Calculated properties

At the r2SCAN+rVV10 level, Be5K2C3N8 (Pmm2) shows an atomic volume of 13.6 Å3/atom.
According to r²SCAN, Pd2BaH (Fd-3m) has a ρ of 8.08 g/cm3, a cohesive energy per atom of 3.66 eV atom⁻¹ and a density of states at the Fermi level of 0.128 per eV per atom.
At the r2SCANh level, CaCsSb (P4/nmm) shows a calculated direct gap Eg^dir of 2.70 eV, a ρ of 3.74 g/cm3 and an E_hull (compound itself excluded from the hull) of -120 meV per atom.
According to r2SCAN+rVV10, NaCu3ZrS4 (P-43m) has a heat of formation of -0.88 eV atom⁻¹.